Task: estimate the HSE06 ΔSCF on r2SCAN geometries result for an aluminum–oxygen defect pair (Al<sub>Ga</sub>–O<sub>i</sub>) in monoclinic InGaZnO<sub>4</sub> (indium gallium zinc oxide) (P2/m, No. 10) (Ga and Zn ordered in rows, charge -2, atom: Ga with 5 O at 1.87 to 1.97 Å, 1.9 Å from the defect) (remark: such values missed their lab check, which had only other elements).
Answer: core-level Ga 2p binding-energy shift (relative to the perfect crystal) -1.10 eV

Q: What does r2SCAN ΔSCF give for a Ga atom (neighbours O at 1.80, 1.85, 1.88 and 1.89 Å; nearest metal In at 2.96 Å; 2.99 Å from the defect) at an O vacancy (charge +2; the missing O was bonded to 2 In and 1 Ga; nearest metals In at 2.4 Å, In at 2.5 Å, Ga at 3.0 Å, In at 3.2 Å and Ga at 3.4 Å) in amorphous indium gallium oxide with an atomic In:Ga ratio of 3:1 (remark: not checked against measurements; a learned potential made the glass; without the cell's charged background, about 0.2 eV higher per unit of positive charge)?
A: The core-level Ga 2p binding-energy shift (relative to its element's mean in the defect-free film) is 0.16 eV.

Task: estimate the LAK ΔSCF on r2SCAN geometries result for a Ga atom (neighbours O at 1.81, 1.83 and 1.88 Å; H at 1.66 Å; nearest metal Ga at 3.04 Å; 1.66 Å from the defect) at an O vacancy holding one H (charge +1; as H on metal; the missing O was bonded to 2 In and 1 Ga; nearest metals Ga at 1.9 Å, In at 2.2 Å, In at 2.4 Å, Ga at 3.0 Å and Ga at 3.4 Å) in amorphous In-Ga oxide (In:Ga = 1:2) (remark: not checked against measurements; a learned potential made the glass; without the cell's charged background, about 0.2 eV higher per unit of positive charge).
Answer: core-level Ga 2p binding-energy shift (relative to its element's mean in the defect-free film) 0.34 eV

Task: estimate the r2SCAN ΔSCF on HSE06 geometries result for a Ga atom (bonded to 1 H at 1.60 Å and 3 N at 1.95 to 1.96 Å; 2.3 Å from the defect's centre; 0.7 Å into the GaN from the interface at the Ga face (0001) of GaN) at an N vacancy (charge -1; 1.5 Å into the amorphous Si3N4 from the interface at the Ga face (0001) of GaN) in a stack of Si3N4 on the polar faces of GaN (remark: atoms' shifts narrowly missed their lab check; one small model of the interface; a bond of the stack has broken).
Answer: core-level Ga 2p binding-energy shift (relative to the mean line inside the GaN without the defect) -0.47 eV

Task: estimate the r2SCAN ΔSCF result for a Ga atom (neighbours O at 1.86, 1.87, 1.88 and 1.93 Å; nearest metal Ga at 2.89 Å; 2.59 Å from the defect) at an O vacancy (charge +2; the missing O was bonded to 1 In and 2 Ga; nearest metals Ga at 2.0 Å, In at 2.4 Å, Ga at 2.6 Å, Zn at 2.6 Å and In at 3.2 Å) in non-crystalline In–Ga–Zn oxide with [In]:[Ga]:[Zn] = 1:2:1 (remark: not checked against measurements; a learned potential made the glass; includes a lasting rearrangement of the glass; without the cell's charged background, about 0.2 eV higher per unit of positive charge).
Answer: core-level Ga 2p binding-energy shift (relative to its element's mean in the defect-free film) 0.54 eV

Q: What does LAK ΔSCF on r2SCAN geometries give for a Ga atom (neighbours O at 1.80, 1.82, 1.85 and 1.93 Å; nearest metal In at 2.97 Å) in amorphous In-Ga-Zn oxide (In:Ga:Zn = 2:2:1) (defect-free, quenched sample 1) (remark: not checked against measurements; a learned potential made the glass)?
A: The core-level Ga 2p binding-energy shift (relative to its element's mean in the defect-free film) is -0.02 eV.

Task: estimate the HSE06 ΔSCF on r2SCAN geometries result for As on Ge's site next to Ga on Ge's site in diamond-cubic Ge (Fd-3m) (at the measured lattice, charge 0, atom: Ga with 3 Ge at 2.42 Å and 1 As at 2.50 Å, part of the defect) (remark: such values missed their lab check, which had only other elements; one k-point can split like atoms by about 0.3 eV).
Answer: core-level Ga 2p binding-energy shift (relative to Ga on Ge's site at charge -1) 0.54 eV

Q: What does r2SCAN ΔSCF give for a Ga atom (with a share of the trapped electrons; neighbours O at 1.91, 1.96 and 1.99 Å; nearest metal Ga at 2.54 Å; 1.62 Å from the defect) at an O vacancy (charge 0; the missing O was bonded to 1 In and 2 Ga; nearest metals Ga at 1.6 Å, Ga at 1.6 Å, In at 2.7 Å, Ga at 3.2 Å and Zn at 3.3 Å) in non-crystalline In–Ga–Zn oxide with [In]:[Ga]:[Zn] = 2:1:2 (remark: not checked against measurements; a learned potential made the glass)?
A: The core-level Ga 2p binding-energy shift (relative to its element's mean in the defect-free film) is 0.14 eV.